Computed values

| Compound | Symmetry | Method | ρ [g/cm³] | Decomposition energy ΔEd (compound minus competing phases) [meV atom⁻¹] | Energy of cohesion [eV per atom] |
|---|---|---|---|---|---|
| rhombohedral NiBa3O4 | R-3c, rhombohedral | r²SCAN+rVV10 | 6.12 | 38 | 5.31 |